Within r2SCAN+rVV10, cubic Pb2ZnWO6 [No. 225] (remark: doubtful) is found to have a hole mass (harmonic mean over directions) of 0.727 m_e. Within hybrid DFT (HSE06), trigonal Sr2MgH6 [No. 164] (+1% strain applied along the [11-20] axis) (remark: doubtful) is found to have a hole mass (harmonic mean over directions) of 0.522 m_e. Within DFT (r2SCAN), rhombohedral Ag3NbS3Se [No. 160] is found to have a hole mass (harmonic mean over directions) of 0.739 m_e, a shear modulus (Hill average) of 11.40 GPa, a Young's modulus (Hill average) of 29.56 GPa, an elastic constant C11 of 39.76 GPa and an elastic constant C12 of 15.17 GPa. trigonal Ag3AlGa2S6 [No. 159] (+1.6% strain applied along the [11-20] axis) was studied in DFT (r2SCAN), where its hole mass (harmonic mean over directions) equals 0.654 m_e, its energy relative to the unstrained cell equals 0.854 meV/atom and its uniaxial stress, positive in tension equals 0.866 GPa. Within BLYP, high tridymite (SiO2) (+2.4% shear, axes [1-100] and [0001]) (remark: doubtful) is found to have a hole mass (harmonic mean over directions) of 1.499 m_e. CCl2F2 [Fdd2] was studied in rev-vdW-DF2 (remark: doubtful), where its hole mass (harmonic mean over directions) equals 7.787 m_e. Within DFT (LDA), monoclinic GeIBr [No. 12] (remark: doubtful) is found to have a hole mass (harmonic mean over directions) of 0.604 m_e. Rb2ZnSnTe4 [I-42m] (-1.5% uniaxial strain along [001]) was studied in DFT (r2SCAN), where its hole mass (harmonic mean over directions) equals 0.701 m_e, its energy relative to the unstrained cell equals 1.295 meV/atom and its uniaxial stress, positive in tension equals -0.746 GPa.